Computed values

* 4H-silicon carbide (space group P6₃mc, hexagonal), carbon–magnesium complex (Cᵢ–Mg_Si), on the quasi-cubic site of Si, net spin 0 μB at charge +2 and 1 μB at charge +1, in a metastable form at charge +2: HISS (remark: it has rearranged away from the named sites; the same atoms are lower as another defect) offset ΔQ of the potential energy curve minima for charge states +2 and +1 1.06 amu^½ Å, ΔR_max between charge states +2 and +1 0.12 Å
* hexagonal lanthana, silicon replacing lanthanum, net spin 1 μB at charge 0 and 0 μB at charge -1, in a metastable form at charge 0: DD-r²SCAN (remark: one charge is never the lowest (negative U)) offset ΔQ of the potential energy curve minima for charge states 0 and -1 2.95 amu^½ Å, ΔR_max between charge states 0 and -1 0.29 Å
* monoclinic zirconium dioxide (space group P2₁/c, monoclinic), zinc replacing zirconium, net spin 2 μB at charge +2 and 1 μB at charge +1: HISS (remark: the same atoms are lower as another defect; one charge is never the lowest (negative U)) offset ΔQ of the potential energy curve minima for charge states +2 and +1 4.67 amu^½ Å, ΔR_max between charge states +2 and +1 0.50 Å
* HZO (space group Pc, monoclinic), silicon replacing hafnium, net spin 0 μB at charge 0 and 1 μB at charge -1, in a metastable form at charge -1: DD-r²SCAN (remark: it has rearranged away from the named sites) offset ΔQ of the potential energy curve minima for charge states 0 and -1 2.13 amu^½ Å, ΔR_max between charge states 0 and -1 0.20 Å
* bixbyite yttria, bismuth replacing yttrium, on the Y site with 6 O neighbours at a mean 2.28 Å, net spin 0 μB at charge 0 and 1 μB at charge -1: HSE06 (remark: one charge is never the lowest (negative U)) offset ΔQ of the potential energy curve minima for charge states 0 and -1 4.73 amu^½ Å, ΔR_max between charge states 0 and -1 0.29 Å
* silicon, selenium–sulfur complex (Se_Si–S_Si), net spin 1 μB at charge +1 and 0 μB at charge 0: DD-r²SCAN (remark: depends on the cell's size) offset ΔQ of the potential energy curve minima for charge states +1 and 0 0.50 amu^½ Å, ΔR_max between charge states +1 and 0 0.02 Å
* alpha-quartz SiO2 (space group P3221), As on Si's site next to C on O's site, net spin 1 μB at charge 0 and 0 μB at charge -1: HSE06 (remark: it has rearranged away from the named sites) offset ΔQ of the potential energy curve minima for charge states 0 and -1 2.44 amu^½ Å, ΔR_max between charge states 0 and -1 0.17 Å
* gallium nitride, hydrogen–phosphorus complex (Hᵢ–P_N), net spin 1 μB at charge 0 and 0 μB at charge -1, in a metastable form at charge -1: DD-r²SCAN (remark: one charge is never the lowest (negative U)) offset ΔQ of the potential energy curve minima for charge states 0 and -1 2.36 amu^½ Å, ΔR_max between charge states 0 and -1 0.53 Å
* rutile tin dioxide (space group P4₂/mnm, tetragonal), nickel replacing tin, net spin 3 μB at charge -1 and 2 μB at charge -2: DD-r²SCAN (remark: the spin is unsure) offset ΔQ of the potential energy curve minima for charge states -1 and -2 1.08 amu^½ Å, ΔR_max between charge states -1 and -2 0.08 Å
* germanium, sulfur–bismuth complex (S_Ge–Bi_Ge), net spin 0 μB at charge +1 and 1 μB at charge 0: DD-r²SCAN (remark: it has rearranged away from the named sites; one charge is never the lowest (negative U)) offset ΔQ of the potential energy curve minima for charge states +1 and 0 3.69 amu^½ Å, ΔR_max between charge states +1 and 0 0.24 Å
* near-interface Si_C defect in SiO₂/4H-SiC(11̄00), 2.1 Å into the 4H-SiC from interface 2, at a site bonded to 4 Si: HSE06 (remark: one site in one model; includes a wider rearrangement of the stack; its depth differs with its charge; this method missed its lab check; includes rebonding) total mass-weighted displacement, +2/0 25.1 amu^½ Å
* tetragonal hafnium silicate (space group I4₁/amd, tetragonal), nitrogen replacing oxygen, net spin 1 μB at charge +4 and 2 μB at charge +3: DD-r²SCAN (remark: it has rearranged away from the named sites; the same atoms are lower as another defect; one charge is never the lowest (negative U); the spin is unsure) offset ΔQ of the potential energy curve minima for charge states +4 and +3 10.22 amu^½ Å, ΔR_max between charge states +4 and +3 1.24 Å